{"formula": "glassy As0.45Te0.37Se0.18", "xc": "r2SCAN with HSE06's shift", "remark": "a learned potential made the glass; this method failed a lab check: Tauc gap, between like materials", "calculated Tauc-plot optical bandgap [eV]": 0.877}
{"formula": "glassy silicon zirconium oxynitride (Zr/(Si+Zr) = 0.5, N/(N+O) = 0.25)", "xc": "r2SCAN with HSE06's shift", "remark": "a learned potential made the glass", "calculated Tauc-plot optical bandgap [eV]": 3.97, "refractive index n at λ = 633 nm": 2.016}
{"formula": "amorphous Ge27Sb22Se51", "xc": "r2SCAN with HSE06's shift", "remark": "a learned potential made the glass; this method failed a lab check: Tauc gap, between like materials", "calculated Tauc-plot optical bandgap [eV]": 0.982}
{"formula": "amorphous Si49Sr27B24 oxide", "xc": "r2SCAN with HSE06's shift", "remark": "a learned potential made the glass", "calculated Tauc-plot optical bandgap [eV]": 6.47, "refractive index n at λ = 633 nm": 1.569}
{"formula": "glassy La0.3Y0.28Zr0.23Sr0.19O1.52", "xc": "r2SCAN with HSE06's shift", "remark": "a learned potential made the glass", "calculated Tauc-plot optical bandgap [eV]": 5.12, "refractive index n at λ = 633 nm": 2.015}
{"formula": "glassy Ta0.39Mg0.29Ti0.26Hf0.06O1.9", "xc": "r2SCAN with HSE06's shift", "remark": "a learned potential made the glass", "calculated Tauc-plot optical bandgap [eV]": 4.53, "refractive index n at λ = 633 nm": 2.083}
{"formula": "glassy Si0.68Mg0.32O1.68", "xc": "r2SCAN with HSE06's shift", "remark": "a learned potential made the glass", "calculated Tauc-plot optical bandgap [eV]": 6.15, "refractive index n at λ = 633 nm": 1.540}
{"formula": "glassy Ge0.15Te0.1Se0.75", "xc": "r2SCAN with HSE06's shift", "remark": "a learned potential made the glass; this method failed a lab check: Tauc gap, between like materials", "calculated Tauc-plot optical bandgap [eV]": 1.36}
{"formula": "glassy Ti0.68La0.32O1.84", "xc": "r2SCAN with HSE06's shift", "remark": "a learned potential made the glass", "calculated Tauc-plot optical bandgap [eV]": 4.24, "refractive index n at λ = 633 nm": 2.270}
{"formula": "glassy Si0.44Se0.56", "xc": "r2SCAN with HSE06's shift", "remark": "a learned potential made the glass; this method failed a lab check: Tauc gap, between like materials", "calculated Tauc-plot optical bandgap [eV]": 2.20}
{"formula": "glassy silicon aluminum oxynitride (Al/(Si+Al) = 0.26, N/(N+O) = 0.14)", "xc": "r2SCAN with HSE06's shift", "remark": "a learned potential made the glass", "calculated Tauc-plot optical bandgap [eV]": 6.09, "refractive index n at λ = 633 nm": 1.548}
{"formula": "glassy hafnium aluminum oxynitride (Al/(Hf+Al) = 0.43, N/(N+O) = 0.22)", "xc": "r2SCAN with HSE06's shift", "remark": "a learned potential made the glass", "calculated Tauc-plot optical bandgap [eV]": 4.19, "refractive index n at λ = 633 nm": 2.084}
{"formula": "glassy Ge0.44P0.14Te0.24Se0.18", "xc": "r2SCAN with HSE06's shift", "remark": "a learned potential made the glass; this method failed a lab check: Tauc gap, between like materials", "calculated Tauc-plot optical bandgap [eV]": 0.459}
{"formula": "glassy Zr0.5Ta0.28Nb0.22O2.25", "xc": "r2SCAN with HSE06's shift", "remark": "a learned potential made the glass", "calculated Tauc-plot optical bandgap [eV]": 4.53, "refractive index n at λ = 633 nm": 2.178}
{"formula": "glassy silicon aluminum boron calcium oxynitride (Al/(Si+Al+B+Ca) = 0.16, B/(Si+Al+B+Ca) = 0.1, Ca/(Si+Al+B+Ca) = 0.1, N/(N+O) = 0.28)", "xc": "r2SCAN with HSE06's shift", "remark": "a learned potential made the glass", "calculated Tauc-plot optical bandgap [eV]": 5.66, "refractive index n at λ = 633 nm": 1.698}
{"formula": "glassy Si0.5P0.26Al0.24O2.01", "xc": "r2SCAN with HSE06's shift", "remark": "a learned potential made the glass", "calculated Tauc-plot optical bandgap [eV]": 7.09, "refractive index n at λ = 633 nm": 1.481}
{"formula": "glassy Ga0.5In0.31W0.19O1.78", "xc": "r2SCAN with HSE06's shift", "remark": "a learned potential made the glass", "calculated Tauc-plot optical bandgap [eV]": 3.83, "refractive index n at λ = 633 nm": 1.964}
{"formula": "amorphous Ta73Ti17Si10 oxide", "xc": "r2SCAN with HSE06's shift", "remark": "a learned potential made the glass", "calculated Tauc-plot optical bandgap [eV]": 4.48, "refractive index n at λ = 633 nm": 2.095}
{"formula": "glassy Al0.56Si0.3Ti0.14O1.72", "xc": "r2SCAN with HSE06's shift", "remark": "a learned potential made the glass", "calculated Tauc-plot optical bandgap [eV]": 4.29, "refractive index n at λ = 633 nm": 1.701}
{"formula": "amorphous Si88Al12 oxynitride with 55% N", "xc": "r2SCAN with HSE06's shift", "remark": "a learned potential made the glass", "calculated Tauc-plot optical bandgap [eV]": 5.27, "refractive index n at λ = 633 nm": 1.805}
{"formula": "glassy aluminum zirconium silicon oxynitride (Zr/(Al+Zr+Si) = 0.15, Si/(Al+Zr+Si) = 0.09, N/(N+O) = 0.06)", "xc": "r2SCAN with HSE06's shift", "remark": "a learned potential made the glass", "calculated Tauc-plot optical bandgap [eV]": 5.08, "refractive index n at λ = 633 nm": 1.787}
{"formula": "amorphous Ta67Si33 oxide", "xc": "r2SCAN with HSE06's shift", "remark": "a learned potential made the glass", "calculated Tauc-plot optical bandgap [eV]": 4.96, "refractive index n at λ = 633 nm": 1.880}
{"formula": "amorphous Si71Ca29 oxynitride with 18% N", "xc": "r2SCAN with HSE06's shift", "remark": "a learned potential made the glass", "calculated Tauc-plot optical bandgap [eV]": 5.27, "refractive index n at λ = 633 nm": 1.652}
{"formula": "amorphous As17P8Se75", "xc": "r2SCAN with HSE06's shift", "remark": "a learned potential made the glass; this method failed a lab check: Tauc gap, between like materials", "calculated Tauc-plot optical bandgap [eV]": 1.49}